Formula & Symmetry & Method & Remark & Formation energy [eV per atom] \\
\hline
ordered Cd$_{0.75}$Hg$_{0.25}$S$_{0.25}$Te$_{0.75}$ & Pm & HSE06 & - & -0.52 \\
SrAg2Te2 & P-3m1 & r²SCAN & - & -0.87 \\
In2GaN2As & P3m1 & MS-B86bl & - & 0.09 \\
ZnBeSi$_2$Sb$_4$ & I-4 & r²SCAN & - & 0.01 \\
CuRuHfSi$_2$ & I-4m2 & PBEsol & - & -0.59 \\
ZnSbO$_2$I & P2$_1$/m & PBEsol & - & -1.18 \\
HfZrTiN2 & R3m & PBEsol & - & -1.58 \\
ordered CdSe$_{0.25}$S$_{0.5}$Te$_{0.25}$ & Pm & LDA & - & -0.55 \\
ZrHfS3Se & P3m1 & rVV10 & - & -1.60 \\
AlMoO$_4$ & Cmmm & HSE06 & doubtful: it includes the strain energy of another functional's geometry & -2.36 \\
PbAg$_2$I$_4$ & C2/m & MS0 & - & -0.48 \\
Mg3ZnO4 & Pm & MACE-MPA-0 (machine-learned potential) & - & -2.47 \\